Calculated properties

According to rSCAN, BaSiBr₆ (space group Fm3̄m, #225) has a theoretical band gap E_g of 1.8 eV. According to MS-B86bl, V₃W₅ (space group Im3̄m, #229) ([111] axis strained uniaxially by +1.2%) has a density of states N(E) averaged over approximately E_F ± 0.2 eV of 0.553 states/eV per atom.